First-principles data

Calculations on Eu₃Rh₈B₆ (Fmmm) with r²SCAN yield a Fermi-level density of states of 0.53 per eV per atom.
Calculations on C₁₃H₈ClF₂NO (P1̄) with r2SCAN+rVV10 yield a hole effective mass at 2° from the b axis of 1.9 m_0 and a hole eff. mass (3° from bc-plane normal) of 3.2 m_0.
Calculations on Sc₆MgCu₅ (Cmmm) with r²SCAN yield a hyperbolic window width of 0.00 eV and a mean interband ε″ (800–2500 nm) of 26.
Calculations on C₃H₆Cl₉N₇OP₆ (P1̄) with r2SCAN+rVV10 yield an average Bader volume per C atom of 8.0 Å³, an average Bader volume per H atom of 6.1 Å³, an average Bader volume per P atom of 4.3 Å³, an average Bader volume per O atom of 14.5 Å³, an average Bader volume per N atom of 17.8 Å³ and an average Bader volume per Cl atom of 32.1 Å³.
Calculations on Ba₂InSn₇ (P4̄m2) with r²SCAN yield a volume-normalized absorption cross section of a small nanosphere in water (400–700 nm) of 12 μm²/μm³ and a volume-normalized absorption cross section of a small nanosphere in water (700–1350 nm) of 3.8 μm²/μm³.
Calculations on Ba₂Ru₃O₈ (C2/m) with r²SCAN yield a rate of change of the band gap with pressure of -5.4 meV/GPa, a calculated band gap volume deformation potential of 0.61 eV, a calculated direct-gap volume deformation potential aV of 0.50 eV, a d ln μ/d ln V of the magnetic moment μ of 0.54 and a bulk modulus −V(∂P/∂V) of 114 GPa.
With HSE, we obtain for C₃H₆N₁₀O₂ (Pc) a calculated smallest valence-to-conduction band separation at the same k-point of 3.34 eV and a calculated band gap with SOC of 3.34 eV.
Calculations on ZrPd₆Au₅ (Cmmm) with r²SCAN yield a formation energy of -0.38 eV/atom.